Q: What does SG4 give for V3Mo3Ge2 [Pmm2]?
A: The density of states N(E) averaged over approximately EF ± 0.2 eV is 0.419 states/eV per atom.

Q: What does LDA give for UAgGa [P63/mmc]?
A: The density of states N(E) averaged over approximately EF ± 0.2 eV is 1.591 states/eV per atom, the spin polarization near EF is 42.33 % and the largest local spin magnetic moment μ_spin is 2.373 μB.

Q: What does BEEF-vdW give for La4SiGe3 [Cm]?
A: The density of states N(E) averaged over approximately EF ± 0.2 eV is 0.922 states/eV per atom.

Q: What does r2SCAN give for WCo4Au4 [Cm] (lattice fixed to that of WCo4Rh4)?
A: The density of states N(E) averaged over approximately EF ± 0.2 eV is 0.693 states/eV per atom, the spin polarization near EF is -0.68 % and the largest local spin magnetic moment μ_spin is 1.875 μB.

Q: What does r2SCAN give for Cs2Lu2Bi2S [I4/mmm]?
A: The density of states N(E) averaged over approximately EF ± 0.2 eV is 0.242 states/eV per atom.

Q: What does r2SCAN give for W4MoN5 [P-6m2] (under biaxial strain of -1% in the (11-20) plane)?
A: The density of states N(E) averaged over approximately EF ± 0.2 eV is 0.519 states/eV per atom, the total energy per atom referenced to zero strain is 5.515 meV per atom and the average of the two in-plane principal stresses (tension taken as positive) is -8.338 GPa.

Q: What does HSE06 give for Ag4CuIn [F-43m]?
A: The density of states N(E) averaged over approximately EF ± 0.2 eV is 0.324 states/eV per atom.

Q: What does HSE06 give for Au6PbBi [Pmm2]?
A: The density of states N(E) averaged over approximately EF ± 0.2 eV is 0.260 states/eV per atom, the polycrystalline shear modulus in the Voigt-Reuss-Hill approximation is 15.39 GPa, the Hill-averaged Young's modulus is 43.58 GPa, the Voigt-Reuss-Hill Poisson ratio ν_VRH is 0.415, the aggregate compressional wave velocity VP is 2.592 km/s and the S-wave velocity of the polycrystalline material is 0.986 km/s.

Q: What does PBEsol give for HfTa2C [Cmmm] (uniaxial ε_[100] = +3%, ε⊥ = 0)?
A: The density of states N(E) averaged over approximately EF ± 0.2 eV is 0.529 states/eV per atom, the Fermi velocity averaged over the Fermi surface is 4.055 10⁵ m/s, the total energy per atom referenced to zero strain is 15.20 meV per atom and the tension-positive uniaxial stress is 10.17 GPa.

Task: estimate the HSE06 result for hafnium sesquioxide [C2/m] (-0.75% axial strain in the [010] direction).
Answer: density of states N(E) averaged over approximately EF ± 0.2 eV 0.246 states/eV per atom

Task: estimate the PBEsol result for Ba6CdBiSb [P-6].
Answer: density of states N(E) averaged over approximately EF ± 0.2 eV 0.718 states/eV per atom

Q: What does PBEsol give for NbWRuNi5 [Pmm2] (under biaxial strain of -2% in the (001) plane)?
A: The density of states N(E) averaged over approximately EF ± 0.2 eV is 1.200 states/eV per atom, the total energy per atom referenced to zero strain is 10.07 meV per atom and the average of the two in-plane principal stresses (tension taken as positive) is -6.764 GPa.